{"formula": "orthorhombic CoMo11", "sg": "Immm", "xc": "DFT-r2SCAN", "average volume per atom [Å³ per atom]": 15.4}
{"formula": "orthorhombic Nb2PtPd3", "sg": "Pmm2", "case": "ε_biax = -0.75% in the (100) plane", "xc": "PET-OMAD-S (machine-learned potential)", "average volume per atom [Å³ per atom]": 15.2}
{"formula": "monoclinic HfSn3S4Se4", "sg": "Pm", "xc": "r2SCAN+rVV10", "average volume per atom [Å³ per atom]": 24.8}
{"formula": "InAl3P4", "sg": "Amm2", "xc": "GFN1-xTB (tight binding)", "average volume per atom [Å³ per atom]": 22.7}